| Compound | Space group | Case | Theory | Remark | Result |
|---|---|---|---|---|---|
| CCHCO/Cu(111) | - | - | rev-vdW-DF2 | this method missed its lab check | formation energy w.r.t. CH4(g) + H2O(g) + H2(g) 6.10 eV |
| substitutional Cl on the O site in amorphous Ga-Zn-O (Ga:Zn = 2:1) | - | at an O site with original Ga–O bond lengths of 1.87, 1.90 and 1.94 Å, E_F at the CBM, referenced to ½Cl2 and ½O2 | DD-PBE0 | a learned potential made the glass; not checked against measurements; one site in one model | energy of formation for charge state +1 3.54 eV; energy of formation for charge state -1 2.81 eV |
| RuO(acac) on Ru(0001) | - | acac: acetylacetonate | r²SCAN+rVV10//rev-vdW-DF2 | the same calculation in rev-vdW-DF2 missed its lab check | ΔE_f [Ru(s), CH4(g), H2O(g), H2(g) reference] 5.06 eV |
| cyclo[CCHCHCHCHCH] adsorbed on Al-terminated RuAl(100) precovered with 7.4 Al per nm² | - | in-plane cell area 1.07 nm² | r²SCAN+rVV10//rev-vdW-DF2 | the same calculation in rev-vdW-DF2 missed its lab check on clean surfaces | E_f (vs. CH4(g), H2(g)) 7.14 eV; E_ads − E_ads(clean surface), positive if weaker 0.04 eV |
| Ti(cyclo[CCHCHCHCHCH]) adsorbed on Si-terminated C54-TiSi2(111) | - | - | r²SCAN+rVV10//rev-vdW-DF2 | the same calculation in rev-vdW-DF2 missed its lab check | formation energy E_f with respect to solid titanium and gaseous CH4 and H2 5.75 eV |
| substitutional Cl on the O site in amorphous In-Zn-O (In:Zn = 5:1) | - | at an O site with original In–O bond lengths of 2.10, 2.11 and 2.15 Å, E_F at the CBM, referenced to ½Cl2 and ½O2 | HSE06 (relaxed in HSE06) | a learned potential made the glass; not checked against measurements; one site in one model; may include the glass's own relaxation; includes a lasting rearrangement of the glass | energy of formation for charge state -1 4.11 eV |
| substitutional Cl on the O site in amorphous In-Ga-O (In:Ga = 1:1) | - | Fermi level at the conduction band edge, reference states ½Cl2 and ½O2, oxygen site with original nearest neighbors Ga (1.83 Å) and In (2.09, 2.10 Å) | HISS | a learned potential made the glass; not checked against measurements; one site in one model; the ion has left its site, so it's more like an interstitial near a neutral vacancy | energy of formation for charge state -1 2.86 eV |
| F on O's site in amorphous In-Ga-Zn oxide (In:Ga:Zn = 1:4:1) | - | at an O site originally bonded to Ga at 1.88 Å, Ga at 1.89 Å, Ga at 2.00 Å, Fermi level at the conduction band minimum, against ½F2 and ½O2 | HSE06 (relaxed in HSE06) | a learned potential made the glass; not checked against measurements; one site in one model; may include the glass's own relaxation; the ion has left its site, so it's more like an interstitial near a neutral vacancy; includes a lasting rearrangement of the glass | energy of formation for charge state -1 0.51 eV |
| Al(CH3CH(CH2)CH3)F adsorbed on Al/Rh-terminated RhAl(110) | - | - | optB88-vdW//rev-vdW-DF2 | the same calculation in rev-vdW-DF2 missed its lab check | ΔE_f [Al(s), CH4(g), HF(g), H2(g) reference] -0.93 eV |
| F_i in amorphous InGaZnO4 with a low mass density of 5.24 g/cm³ | - | site where it relaxes to a fluoride ion in the -1 charge state, F coordinated to Zn (1.94 Å) and Ga (2.02 Å), Fermi level at the CBM, relative to ½F2 | r²SCAN | a learned potential made the glass; not checked against measurements; one site in one model; includes a lasting rearrangement of the glass | energy of formation for charge state -1 -3.22 eV |
| C2H5/Co(0001) | - | - | optB88-vdW//rev-vdW-DF2 | the same calculation in rev-vdW-DF2 missed its lab check | E_f (vs. CH4(g), H2(g)) 1.09 eV |
| ZrN | Fm-3m | neutral zirconium vacancy (VZr), chemical potentials bounded by the elemental phases or spontaneous vacancy formation, competing compounds not considered | RPBE on r²SCAN geometries | not checked against measurements | defect formation energy (Zr-rich) 1.97 eV; defect formation energy (N-rich) 0.00 eV |
| MoF adsorbed on Si-terminated Mo3Si(110) | - | - | optB88-vdW//rev-vdW-DF2 | the same calculation in rev-vdW-DF2 missed its lab check | formation energy E_f with respect to solid molybdenum and gaseous HF and H2 -0.54 eV |
| a-InGaZnO (In:Ga:Zn = 2:3:1) with one O atom replaced by F | - | at an O site originally bonded to Ga at 1.86 Å, In at 2.05 Å, Ga at 2.23 Å, Fermi level at the conduction band minimum, against ½F2 and ½O2 | HISS | a learned potential made the glass; not checked against measurements; one site in one model; may include the glass's own relaxation | energy of formation for charge state +1 -0.05 eV; energy of formation for charge state -1 -0.51 eV |
| Al(CH3)Cp adsorbed on Al/Sc-terminated Al3Sc(111) | - | - | optB88-vdW//rev-vdW-DF2 | the same calculation in rev-vdW-DF2 missed its lab check | formation energy E_f with respect to solid aluminum and gaseous CH4 and H2 5.15 eV |
| OH on O-precovered Rh(211) (7.5 O/nm²) | - | in-plane cell area 1.07 nm² | rev-vdW-DF2 | this method missed its lab check on clean surfaces | E_f (vs. H2O(g), H2(g)) -0.09 eV; E_ads − E_ads(clean surface), positive if weaker 0.49 eV |
| BH/Mo(110) | - | - | r²SCAN+rVV10//rev-vdW-DF2 | the same calculation in rev-vdW-DF2 missed its lab check | E_f (vs. BH3(g), H2(g)) -1.80 eV |
| Ta(HI)NI3 adsorbed on the N-terminated (10-11) surface of ε-TaN | - | - | rev-vdW-DF2 | this method missed its lab check; some starts fell apart, so it may be short-lived | ΔE_f [Ta(s), HI(g), NH3(g), H2(g) reference] -6.78 eV |
| cyclo[CH(SiCl2)CHCHCHCH] adsorbed on Si-terminated TaSi2(10-12) | - | - | r²SCAN+rVV10//rev-vdW-DF2 | the same calculation in rev-vdW-DF2 missed its lab check | E_form using HCl, SiH4, CH4 and H2 gases as references 3.10 eV |
| AlH3I adsorbed on Al-terminated θ-CuAl2(001) | - | - | optB88-vdW//rev-vdW-DF2 | the same calculation in rev-vdW-DF2 missed its lab check | formation energy E_f with respect to solid aluminum and gaseous HI and H2 -2.56 eV |
| interstitial Cl in amorphous In-Ga-Zn oxide (In:Ga:Zn = 1:1:4) | - | at a site where it rests at charge -1 as a chloride ion, with Cl bonded to Zn at 2.39 Å, Zn at 2.46 Å, Zn at 2.66 Å, Fermi level at the conduction band minimum, against ½Cl2 | HSE | a learned potential made the glass; not checked against measurements; one site in one model | energy of formation for charge state -1 -0.80 eV |
| O_i in a-In-Ga-O (In:Ga = 2:1) | - | Fermi energy at the conduction band edge, ½O2 reference, site relaxing to an O–O peroxide dimer in the 0 charge state, with Ga at 1.88 Å and In at 2.39 Å on one end, Ga at 1.90 Å and In at 2.23 Å on the other | HSE06 (relaxed in HSE06) | a learned potential made the glass; not checked against measurements, and a related check on crystals missed; one site in one model; a lower form of another sort isn't counted | energy of formation for charge state -1 0.69 eV |
| SiH2I surface species on NiSi(010) with Ni and Si in the outermost layer (axis lengths b < a < c) | - | - | optB88-vdW//rev-vdW-DF2 | the same calculation in rev-vdW-DF2 missed its lab check | formation energy w.r.t. SiH4(g) + HI(g) + H2(g) -1.85 eV |
| N on O's site in amorphous In-Ga-Zn oxide (In:Ga:Zn = 10:1:1) | - | at an O site originally bonded to In at 2.09 Å, In at 2.15 Å, In at 2.26 Å, In at 2.42 Å, Fermi level at the conduction band minimum, against ½N2 and ½O2 | r²SCAN | a learned potential made the glass; not checked against measurements, and a related check on crystals missed; one site in one model | energy of formation for charge state -1 4.21 eV |